Task: estimate the RPBE result for interstitial O at the Σ75 (3 4̄ 0)/(2 1̄1 10) 52.2° asymmetric grain boundary in CsCl-type NiAl (position 45 in the MLIP stability order of 141 sites (most stable = 1), coverage of 0.81 solute atoms per nm²) (remark: not checked against measurements; counted from an added atom in the bulk, though it's lower there on a host's site).
Answer: segregation energy from an interstitial site in bulk NiAl (negative if bound) -0.90 eV

Task: estimate the binary-encounter-Bethe (BEB) theory on G0W0 levels//ωB97X-D3(BJ) result for gaseous ZnEt(NHMe) (name: ethyl(methylamido)zinc) (remark: not checked against measurements).
Answer: electron energy at the ionization cross section maximum 79 eV

Q: What does DD-PBE0 on HSE06 geometries give for the complex formed by scandium replacing hafnium and carbon replacing oxygen in monoclinic HfO₂ (charge +2, spin 1/2, on the O site with 3 Hf at a mean 2.08 Å, about C1 symmetry, nucleus: Hf with 7 O at 2.07 to 2.21 Å, 2.9 Å from the atom with the most spin) (remark: the isotropic part lacks core polarization)?
A: The ¹⁷⁷Hf Fermi contact hyperfine interaction is 18.2 MHz and the ¹⁷⁷Hf anisotropic hyperfine parameter b (A∥ = a + 2b) is 2.03 MHz.

Task: estimate the r²SCAN result for grain-boundary diffusion of B along the (112̄4)[11̄00] symmetric tilt boundary of hcp Ru (remark: this method missed its lab check).
Answer: activation energy Q for diffusion parallel to [11̄00], incl. any defect formation 2.54 eV, activation energy Q for diffusion parallel to [224̄3̄], incl. any defect formation 2.06 eV, activation energy difference relative to bulk diffusion, along the easiest direction 0.30 eV and activation energy in the easiest direction minus the bulk value, plus the segregation energy -2.01 eV

Task: estimate the PBEsol (partly with r2SCAN force constants) + T-matrix and Boltzmann transport result for beryllium replacing tin in rutile SnO₂ (P4₂/mnm, #136) (1E20 defects/cm3 of charge -2, Be relaxes away from the ideal site, no phonon scattering by carriers, direction-averaged) (remark: the same calculation in r2SCAN missed its lab check on dopants that give free carriers; the defect's scattering is probably a little low).
Answer: κL at 200 K 30.3 W/m·K, κL at 400 K 17.6 W/m·K and κL at 600 K 12.5 W/m·K

Task: estimate the PBEsol on r2SCAN+rVV10 geometries result for a shorted capacitor of polar (Pca21) ZrO2 (001) between Mo(110) electrodes (8 cation planes thick, bcc Mo strained to fit the film, abrupt single-domain model, polarization counted from cubic fluorite, with 1/2 F added for each outermost cation at its top interface, at the top electrode) (remark: the same calculation in r2SCAN+rVV10 missed its lab check; includes any change in the interface's bonding).
Answer: electron barrier change ΔΦn upon polarization switching (away from the electrode minus toward it) -0.10 eV

Task: estimate the r2SCAN on HSE06 geometries result for the complex formed by a native oxygen interstitial and yttrium replacing lanthanum in A-type La₂O₃ (charge -1, spin 1/2, about Cs symmetry, nucleus: O with 1 O at 2.09 Å, 1 Y at 2.17 Å and 2 La at 2.39 Å, part of the defect and with the most spin) (remark: this charge is never the stable one; in a test radical the isotropic part was over 25% off the all-electron value).
Answer: ¹⁷O A_iso -116 MHz and anisotropic part b of the ¹⁷O hyperfine interaction (A∥ = a_iso + 2b) -82.5 MHz

Task: estimate the r²SCAN result for a Zn atom (bonded to 4 O; 3.86 Å from the defect) at interstitial H (charge +1; as a hydroxyl; nearest metals Zn at 2.4 Å, Zn at 2.5 Å, Zn at 2.7 Å, In at 2.8 Å and Zn at 3.0 Å) in amorphous oxide of In and Zn in the atomic ratio 1:3 (remark: such values missed their lab check; a learned potential made the glass).
Answer: ⁶⁷Zn quadrupolar coupling constant C_Q -15.1 MHz and asymmetry ηQ of the quadrupole coupling tensor 0.84